DFT results

scalar-relativistic r²SCAN predicts that a pair of neutral Ne and Os atoms in vacuum (lowest state identified, spin-unrestricted SCF) has a N↑ − N↓ at 0.25 Å separation of 0.00, a N↑ − N↓ at 0.3 Å separation of 2, a N↑ − N↓ at 0.35 Å separation of 2, a N↑ − N↓ at 0.4 Å separation of 2, a N↑ − N↓ at 0.45 Å separation of 2 and a N↑ − N↓ at 0.5 Å separation of 2.